Within r²SCAN, CaTiGeO5 (space group C2/c, #15) is found to have a rigidity modulus of 37 GPa and an E-modulus of 101 GPa. La2CoH6 (space group Fm-3m, #225) was studied in r²SCAN, where its rigidity modulus equals 29 GPa and its E-modulus equals 77 GPa. Within r²SCAN, V5Se8 (space group C2/m, #12) is found to have a rigidity modulus of 43 GPa and an E-modulus of 105 GPa. perovskite LaScO3 was studied in r²SCAN, where its rigidity modulus equals 86 GPa and its E-modulus equals 221 GPa. Within r²SCAN+rVV10, InMo3Te3 (space group P63/m) is found to have a rigidity modulus of 25 GPa and an E-modulus of 63 GPa. Within r²SCAN+rVV10, CdMnTe2 (space group R3m, #160) is found to have a rigidity modulus of 13 GPa and an E-modulus of 35 GPa. D8₈ Mn5Si3 was studied in r²SCAN, where its rigidity modulus equals 89 GPa and its E-modulus equals 222 GPa. B1 LiCl was studied in r²SCAN+rVV10, where its rigidity modulus equals 26 GPa and its E-modulus equals 62 GPa. When LiCl (Fm-3m) is measured, the shear modulus is 19.26 GPa (rock salt, 295 K, Hill average of single-crystal constants, ultrasonic pulse) and the Young's modulus is 47.97 GPa (NaCl structure, polycrystal, 298 K, Voigt-Reuss-Hill average of single-crystal constants, from single-crystal elastic constants).